Simulation summary

Cu (111), bare, reaction [C4H9S]* + Si(NCO)4 → NCO* + [C4H9S]Si(NCO)3 at a full inhibitor layer of butanethiol (bound by BuSH → C4H9S* + ½ H2; 6.1 per nm²), less one molecule per cell,, 1.48 nm² of surface per supercell
functional: r²SCAN+rVV10
Si–S distance of the forming or breaking bond in the activated complex: 2.11 Å
Si–N distance of the forming or breaking bond in the activated complex: 2.62 Å
N–Cu distance of the forming or breaking bond in the activated complex: 1.98 Å